| Crystal | Symmetry | System | Functional | Electron affinity [eV] |
|---|---|---|---|---|
| TiZr2HfSe8 | P2/m | isolated sheet, 2L | rev-vdW-DF2 | 5.54 |
| InAl2SbAs2 | Imm2 | (100) surface, 4.2 Å film | DFT-r2SCAN | 3.57 |